First-principles data

At the r2SCAN meta-GGA level, Zn$_2$SiO$_5$ (Imm2) shows a shear modulus of 31.8 GPa, a Young's modulus of 86.3 GPa, a Poisson ratio of 0.36, a density of 3.66 g/cm³, a hydrostatic bulk modulus of 97.2 GPa and a universal anisotropy index of 0.66.
According to r2SCAN meta-GGA, Ta$_6$RhAu (Pm-3) has a shear modulus of 104 GPa, a Young's modulus of 271 GPa, a Poisson ratio of 0.30, a density of 16.6 g/cm³, a hydrostatic bulk modulus of 227 GPa and a universal anisotropy index of 0.69.
At the r2SCAN+rVV10 level, MgTlSb (Pnma) shows a shear modulus of 19.5 GPa, a Young's modulus of 49.8 GPa, a Poisson ratio of 0.28, a density of 6.87 g/cm³, a hydrostatic bulk modulus of 37.2 GPa and a universal anisotropy index of 0.52.
According to r2SCAN+rVV10, Y$_6$PTe$_3$Se$_2$ (C2/m) has a shear modulus of 41.5 GPa, a Young's modulus of 105 GPa, a Poisson ratio of 0.26, a density of 5.85 g/cm³, a hydrostatic bulk modulus of 74.4 GPa and a universal anisotropy index of 1.4.
According to r2SCAN meta-GGA, La$_2$Ru$_3$RhSi$_4$ (P-4m2) has a shear modulus of 83.1 GPa, a Young's modulus of 205 GPa, a Poisson ratio of 0.23, a density of 7.42 g/cm³, a hydrostatic bulk modulus of 120 GPa and a universal anisotropy index of 0.43.
According to r2SCAN meta-GGA, Ba$_2$MgF$_6$ (I4/mmm) has a shear modulus of 37.3 GPa, a Young's modulus of 94.5 GPa, a Poisson ratio of 0.27, a density of 5.14 g/cm³, a hydrostatic bulk modulus of 66.8 GPa and a universal anisotropy index of 0.24.
According to r2SCAN meta-GGA, LiBaB$_3$S$_6$ (Cc) has a shear modulus of 10.1 GPa, a Young's modulus of 26.4 GPa, a Poisson ratio of 0.31, a density of 2.47 g/cm³, a hydrostatic bulk modulus of 19.9 GPa and a universal anisotropy index of 2.5.
According to r2SCAN+rVV10, La$_6$As$_2$Te$_3$S (C2/m) has a shear modulus of 37.0 GPa, a Young's modulus of 93.7 GPa, a Poisson ratio of 0.27, a density of 6.28 g/cm³, a hydrostatic bulk modulus of 67.3 GPa and a universal anisotropy index of 1.9.